First-principles data

Formula; Symmetry; System; Method; Remark; Result
ordered Sn0.125Si0.375Ge0.5; R3m, no. 160; -; GFN1-xTB (tight binding); -; N(E) within ~0.4 eV of EF 0.090 states/eV per atom
PdHg; -; (110) film, ~11 Å thick, outermost Hg replaced by Zn; DFT (PBE); doubtful; N(E) within ~0.2 eV of EF 0.350 states/eV per atom
PtNi6; C2/m; -; MEAM (force field); without LO-TO splitting; highest optical phonon frequency at Γ 270 1/cm
(010) TiPtSi2 surface; Pmc2_1, no. 26; d_slab = 18.7 Å; DFT-LDA; -; N(E) within ~0.2 eV of EF 0.573 states/eV per atom
WSSe; -; neutral S-on-W antisite in a sheet, 36-atom cell; HSE06@PBE; -; "calculated maximum bandgap in the neighbourhood of the Fermi energy 0.796 eV; calculated gap between the highest occupied and lowest unoccupied levels 0.796 eV"
YSc4Al2N7; Cm, no. 8; -; DFT (PBEsol); -; hole effective mass mh* harmonically averaged over directions 0.437 m0
β-InSe; P63/mmc; sheet, 2 layers; PBE+D3(BJ); -; "average nearest-neighbor distance 2.662 Å; separation of the outermost nuclei along the surface normal 13.77 Å; mean layer spacing 8.391 Å"
AlB2N2P; Cm, no. 8; neutral N vacancy (V_N) (next to 2 B), 36-atom supercell, referenced to the pure elements; r2SCAN+D3(BJ); -; defect formation enthalpy ΔHf 3.39 eV
WMo3N2; Imm2; (100) surface, 6.3 Å film; DFT (PBEsol); -; "average nearest-neighbor distance 2.060 Å; film thickness measured between the outermost atomic centers 4.458 Å; separation of the closest pair of atoms 1.981 Å"
Be4NiSi; F-43m; Ge substituting for Si, 1 in 8; PET-MAD-S 1.6 (machine-learned potential); -; substitutional energy 0.65 eV
RuIrGaAl; P4mm, no. 99; -; DFT (PBEsol); -; "N(E) within ~0.2 eV of EF 0.407 states/eV per atom; mean Fermi speed 5.513 10⁵ m/s"
ordered Sc0.75Al0.25N; P-43m, no. 215; neutral Al antisite on the Sc site (Al_Sc), 32-atom supercell, referenced to the pure elements; revTPSS; doubtful: it includes the strain energy of another functional's geometry; defect formation enthalpy ΔHf 0.60 eV
(11-20) TaPbSe2 surface; P-6m2, no. 187; d_slab = 8.5 Å; DFT-LDA; -; specific surface energy 1.09 J m⁻²
TiSnS2TeSe; -; sheet; r2SCAN+D3(BJ)-ATM; -; enthalpy of formation -0.75 eV atom⁻¹
ordered GaAs0.5Sb0.5; P3m1, no. 156; -; r2SCAN meta-GGA; -; mean atomic volume 25.8 Å3/atom
ordered Ge0.75Si0.25; Cm, no. 8; In dopant on a Ge site (In_Ge) (site 9 of 9), 1 of 27 replaced; PET-MAD-S 1.6 (machine-learned potential); -; substitutional energy 0.47 eV
TiNb2MoN4; P-6m2; Sb substituting for Mo, 1 in 4; r2SCAN meta-GGA; -; N(E) within ~0.4 eV of EF 0.473 states/eV per atom
ScAl3Ga4S12; R3, no. 146; -; PET-OMat-S (machine-learned potential); -; mean atomic volume 18.7 Å3/atom
mercuric telluride; -; (110) film, ~7 Å thick, outermost Te replaced by Se; DFT (PBE); -; VBM depth below vacuum 5.37 eV
MgZnO2; R-3m; (11-20) surface, 9.0 Å film; DFT (PBEsol); -; E_vac − E_CBM 3.74 eV
rock-salt RbF; Fm-3m; (001) surface, 17.2 Å film; r2SCAN meta-GGA; -; specific surface energy 0.19 J m⁻²
ordered AlP0.75As0.25; R3m, no. 160; -; MACE-MPA-0 (machine-learned potential); -; elastic constant C44 36.97 GPa
Li2ScBiS4; C2/m, no. 12; -; DFT (PBE); -; enthalpy of formation -1.25 eV atom⁻¹
Na2Au2PbGe; Cm, no. 8; neutral interstitial B (B_i), supercell size: 24 atoms; optB86b-vdW; -; N(E) within ~0.4 eV of EF 0.268 states/eV per atom
Zr2Sn2S5Se3; Cm, no. 8; neutral S vacancy (V_S) (site 3 of 3), 24-atom supercell, referenced to the pure elements; DFT-LDA; doubtful; defect formation enthalpy ΔHf 1.57 eV
luzonite Al0.25Ga0.75As; P-43m, no. 215; -; DFT (PBEsol); -; "arithmetic mean of the Voigt and Reuss shear moduli 41.17 GPa; polycrystalline Young's modulus (Hill) 103.6 GPa; alloy formation enthalpy from the F-43m parent compounds AlAs and GaAs 2.479 meV atom⁻¹; ν (Hill average) 0.258; Vickers hardness (empirical model) 6.216 GPa; speed of sound (longitudinal, polycrystalline) 5.112 km s⁻¹"
Zn3CdSn2O8; Pm, no. 6; neutral O interstitial (O_i), supercell size: 28 atoms; DFT (PBEsol); -; "calculated maximum bandgap in the neighbourhood of the Fermi energy 0.666 eV; calculated gap between the highest occupied and lowest unoccupied levels 0.666 eV"
PdNiSi4; R-3m, no. 166; neutral Si antisite on the Pd site (Si_Pd), 24-atom supercell, referenced to the pure elements; DFT (PBEsol); -; defect formation enthalpy ΔHf 1.91 eV
NbWMoS6; Cm, no. 8; sheet, 2-layer-thick film; PBE+D3(BJ); -; vacuum work function 5.86 eV
(100) ordered AlAs0.4Sb0.6 surface; I-4m2, no. 119; d_slab = 8.5 Å; HSE06 hybrid DFT; -; VBM depth below vacuum 5.34 eV
half-Heusler TaRuSb; -; Mo dopant on a Ta site (Mo_Ta), 1 of 8 replaced; DFT (PBEsol); doubtful: the moment doesn't fit the electron count, so bands are partly filled on this k-mesh; "net spin magnetic moment per cell 0.777 Bohr magnetons; highest spin magnetic moment among all atomic sites 0.528 Bohr magnetons"
NbMo2; Fmmm; -; PET-MAD-S 1.6 (machine-learned potential); -; lowest Γ-point phonon frequency excluding acoustic modes (imaginary reported as negative) 121.1 1/cm